Sr$_{3}$As$_{4}$ (110) (Fdd2)/magnesium germanium phosphide (001) (I-42d) heterostructure; r2SCAN+rVV10 with HSE06 band edges; valence offset (film less substrate) 0.15 eV; conduction offset (film less substrate) -0.80 eV
Rh$_{2}$Si/silicon (100) Schottky contact, with B segregated at the interface; r2SCAN with HSE06 band edges (remark: this method failed its lab check); electron barrier 0.65 eV; hole barrier 0.47 eV
P63/mmc VP(10-10) on P6322 CaTa4O11(10-12); r2SCAN+rVV10 with HSE06 band edges (remark: this method failed a lab check: a barrier's change between two metals on one substrate); electron barrier 1.68 eV; hole barrier 3.27 eV
Er2Pt on InGaAs2(001); r2SCAN with HSE06 band edges (remark: this method failed its lab check; 4f levels left out); electron barrier -0.32 eV; hole barrier 0.83 eV